1. monoclinic HfO$_{2}$, vacancy-Nb pair (V$_\text{O}$–Nb$_\text{Hf}$), charge -1, spin 1, on the O site with 4 Hf at a mean 2.20 Å, about C1 symmetry, nucleus: O with 3 Hf at 2.04 to 2.13 Å, 3.52 Å from the atom with the most spin: DFT-HSE06 ¹⁷O HFC principal value A$_{ii}$ (lowest in magnitude) -1.86 MHz, ¹⁷O HFC principal value A$_{ii}$ (second largest in magnitude) -1.97 MHz, principal component of A(¹⁷O) with the largest absolute value -6.21 MHz, core contribution to the ¹⁷O Fermi contact term 1.05 MHz
2. HfZrO4 [Pc], N on O's site next to Sr on Hf's site, polar orthorhombic phase, Hf and Zr in alternate (001) planes, charge 0, spin 1/2, on the O site with 2 Hf and 1 Zr at a mean 2.11 Å, about C1 symmetry, nucleus: O with 2 Zr at 2.06 to 2.18 Å and 1 Hf at 2.13 Å, 2.68 Å from the atom with the most spin: DFT-HSE06 ¹⁷O HFC principal value A$_{ii}$ (lowest in magnitude) -5.88 MHz, ¹⁷O HFC principal value A$_{ii}$ (second largest in magnitude) -6.03 MHz, principal component of A(¹⁷O) with the largest absolute value -20.4 MHz, core contribution to the ¹⁷O Fermi contact term 3.66 MHz
3. theta-Al$_{2}$O$_{3}$, vacancy-Hf pair (V$_\text{Al}$–Hf$_\text{Al}$), charge 0, spin 1, on the Al site with 4 O at a mean 1.77 Å and the Al site with 4 O at a mean 1.77 Å, about Cs symmetry, nucleus: O with 3 Al at 1.76 to 1.88 Å, 2.67 Å from the atom with the most spin, mean of 2 alike: DFT-HSE06 (remark: the ground state is unsure) ¹⁷O HFC principal value A$_{ii}$ (lowest in magnitude) 1.24 MHz, ¹⁷O HFC principal value A$_{ii}$ (second largest in magnitude) 1.30 MHz, principal component of A(¹⁷O) with the largest absolute value -5.16 MHz, core contribution to the ¹⁷O Fermi contact term 1.64 MHz